Calculated properties

* Y2SnSe (I41/amd): Boltzmann equation in r2SCAN+rVV10 off-diagonal share of the lattice thermal conductivity at room temperature from r2SCAN Boltzmann transport 2.30 %, average frequency-normalised phonon linewidth at room temperature (Boltzmann transport, r2SCAN) 0.63 %
* Te4O9 (R-3, #148): Boltzmann equation in r2SCAN+rVV10 off-diagonal share of the lattice thermal conductivity at room temperature from r2SCAN Boltzmann transport 13.00 %, lattice thermal conductivity anisotropy κ_max/κ_min at room temperature (dispersion-corrected r2SCAN) 2.94, minimum over directions of the lattice thermal conductivity κl at room temperature from r2SCAN Boltzmann transport 1.15 W/(m·K), mode-averaged phonon linewidth normalized by frequency at room temperature in r2SCAN with van der Waals corrections 1.9 %, BTE-calculated mean phonon thermal conductivity κph at room temperature using the r²SCAN functional 2.65 W/(m·K)
* In3AlAs4 (P-43m, #215): Boltzmann equation in r2SCAN+rVV10 off-diagonal share of the lattice thermal conductivity at room temperature from r2SCAN Boltzmann transport 0.85 %, ratio of κL in the most conductive direction to that in the least conductive at room temperature (Boltzmann transport, r²SCAN) 1.00, minimum over directions of the lattice thermal conductivity κl at room temperature from r2SCAN Boltzmann transport 17.35 W/(m·K), average frequency-normalised phonon linewidth at room temperature (Boltzmann transport, r2SCAN) 0.63 %, average κ_lat (r2SCAN+vdW, 300 K) 17.4 W/(m·K)
* In2SiO5 (Pnnm): Boltzmann equation in r2SCAN off-diagonal share of the lattice thermal conductivity at room temperature from r2SCAN Boltzmann transport 4.38 %, ratio of κL in the most conductive direction to that in the least conductive at room temperature (Boltzmann transport, r²SCAN) 1.58, minimum over directions of the lattice thermal conductivity κl at room temperature from r2SCAN Boltzmann transport 4.67 W/(m·K), average frequency-normalised phonon linewidth at room temperature (Boltzmann transport, r2SCAN) 1.62 %, average κL (r2SCAN, 300 K) 6.38 W/(m·K)
* BaB2S4 (Cc, #9): Boltzmann equation in r2SCAN off-diagonal share of the lattice thermal conductivity at room temperature from r2SCAN Boltzmann transport 8.59 %, ratio of κL in the most conductive direction to that in the least conductive at room temperature (Boltzmann transport, r²SCAN) 3.20, minimum over directions of the lattice thermal conductivity κl at room temperature from r2SCAN Boltzmann transport 0.83 W/(m·K), average frequency-normalised phonon linewidth at room temperature (Boltzmann transport, r2SCAN) 2.53 %, average κL (r2SCAN, 300 K) 1.5 W/(m·K)
* Mo2TcSe4 (P-1, #2): Boltzmann equation in r2SCAN+rVV10 off-diagonal share of the lattice thermal conductivity at room temperature from r2SCAN Boltzmann transport 0.96 %, average frequency-normalised phonon linewidth at room temperature (Boltzmann transport, r2SCAN) 0.74 %
* Sr2CaTeO6 (P21/c): Boltzmann equation in r2SCAN off-diagonal share of the lattice thermal conductivity at room temperature from r2SCAN Boltzmann transport 11.09 %, ratio of κL in the most conductive direction to that in the least conductive at room temperature (Boltzmann transport, r²SCAN) 1.17, minimum over directions of the lattice thermal conductivity κl at room temperature from r2SCAN Boltzmann transport 2.50 W/(m·K), mean relative phonon linewidth at room temperature (r2SCAN) 2.5 %, BTE-calculated mean phonon thermal conductivity κph at room temperature using the r²SCAN functional 2.69 W/(m·K)
* InGeS3 (R-3, #148): Boltzmann equation in r2SCAN+rVV10 off-diagonal share of the lattice thermal conductivity at room temperature from r2SCAN Boltzmann transport 2.70 %, lattice thermal conductivity anisotropy κ_max/κ_min at room temperature (dispersion-corrected r2SCAN) 3.89, minimum over directions of the lattice thermal conductivity κl at room temperature from r2SCAN Boltzmann transport 1.97 W/(m·K), mode-averaged phonon linewidth normalized by frequency at room temperature in r2SCAN with van der Waals corrections 1.9 %, BTE-calculated mean phonon thermal conductivity κph at room temperature using the r²SCAN functional 5.75 W/(m·K)
* chalcopyrite copper aluminum telluride: Boltzmann equation in r2SCAN off-diagonal share of the lattice thermal conductivity at room temperature from r2SCAN Boltzmann transport 1.00 %, ratio of κL in the most conductive direction to that in the least conductive at room temperature (Boltzmann transport, r²SCAN) 1.01, minimum over directions of the lattice thermal conductivity κl at room temperature from r2SCAN Boltzmann transport 9.71 W/(m·K), average frequency-normalised phonon linewidth at room temperature (Boltzmann transport, r2SCAN) 1.10 %, BTE-calculated mean phonon thermal conductivity κph at room temperature using the r²SCAN functional 9.80 W/(m·K), average lattice thermal conductivity at room temperature for a grain size of 20 nm (r2SCAN) 2.1 W/(m·K); vs observed: thermal conductivity = 0.032 W/(cm K) (chalcopyrite)
* CuGaSeS (I212121, #24): Boltzmann equation in r2SCAN off-diagonal share of the lattice thermal conductivity at room temperature from r2SCAN Boltzmann transport 1.70 %, ratio of κL in the most conductive direction to that in the least conductive at room temperature (Boltzmann transport, r²SCAN) 1.05, minimum over directions of the lattice thermal conductivity κl at room temperature from r2SCAN Boltzmann transport 6.92 W/(m·K), average frequency-normalised phonon linewidth at room temperature (Boltzmann transport, r2SCAN) 2.27 %, BTE-calculated mean phonon thermal conductivity κph at room temperature using the r²SCAN functional 7.11 W/(m·K)
* Ba2NbN3 (C2/c, #15): Boltzmann equation in r2SCAN off-diagonal share of the lattice thermal conductivity at room temperature from r2SCAN Boltzmann transport 16.95 %, ratio of κL in the most conductive direction to that in the least conductive at room temperature (Boltzmann transport, r²SCAN) 1.37, minimum over directions of the lattice thermal conductivity κl at room temperature from r2SCAN Boltzmann transport 1.66 W/(m·K), average frequency-normalised phonon linewidth at room temperature (Boltzmann transport, r2SCAN) 2.86 %, average κL (r2SCAN, 300 K) 1.87 W/(m·K)
* half-Heusler hafnium nickel tin: Boltzmann equation in r2SCAN off-diagonal share of the lattice thermal conductivity at room temperature from r2SCAN Boltzmann transport 0.41 %, ratio of κL in the most conductive direction to that in the least conductive at room temperature (Boltzmann transport, r²SCAN) 1.00, minimum over directions of the lattice thermal conductivity κl at room temperature from r2SCAN Boltzmann transport 19.05 W/(m·K), average frequency-normalised phonon linewidth at room temperature (Boltzmann transport, r2SCAN) 0.53 %, average κL (r2SCAN, 300 K) 19.05 W/(m·K); vs observed: thermal conductivity = 6.7 W/(m K) (half-Heusler, 298 K)
* Mg3IrO6 (R-3, #148): Boltzmann equation in r2SCAN off-diagonal share of the lattice thermal conductivity at room temperature from r2SCAN Boltzmann transport 11.27 %, average frequency-normalised phonon linewidth at room temperature (Boltzmann transport, r2SCAN) 2.48 %
* hexagonal lithium peroxide: Boltzmann equation in r2SCAN off-diagonal share of the lattice thermal conductivity at room temperature from r2SCAN Boltzmann transport 8.05 %, ratio of κL in the most conductive direction to that in the least conductive at room temperature (Boltzmann transport, r²SCAN) 1.29, minimum over directions of the lattice thermal conductivity κl at room temperature from r2SCAN Boltzmann transport 5.67 W/(m·K), average frequency-normalised phonon linewidth at room temperature (Boltzmann transport, r2SCAN) 3.98 %, average κL (r2SCAN, 300 K) 6.77 W/(m·K)
* Nd3BiO4Cl4 (Pmm2, #25): Boltzmann equation in r2SCAN off-diagonal share of the lattice thermal conductivity at room temperature from r2SCAN Boltzmann transport 6.40 %, ratio of κL in the most conductive direction to that in the least conductive at room temperature (Boltzmann transport, r²SCAN) 4.86, minimum over directions of the lattice thermal conductivity κl at room temperature from r2SCAN Boltzmann transport 1.22 W/(m·K), mean relative phonon linewidth at room temperature (r2SCAN) 1.8 %, BTE-calculated mean phonon thermal conductivity κph at room temperature using the r²SCAN functional 3.79 W/(m·K)
* ZnAlSbTe (R3m): Boltzmann equation in r2SCAN+rVV10 off-diagonal share of the lattice thermal conductivity at room temperature from r2SCAN Boltzmann transport 0.00 %, ratio of κL in the most conductive direction to that in the least conductive at room temperature (Boltzmann transport, r²SCAN) 1.11, minimum over directions of the lattice thermal conductivity κl at room temperature from r2SCAN Boltzmann transport 15.23 W/(m·K), average frequency-normalised phonon linewidth at room temperature (Boltzmann transport, r2SCAN) 0.70 %, average κ_lat (r2SCAN+vdW, 300 K) 16.3 W/(m·K)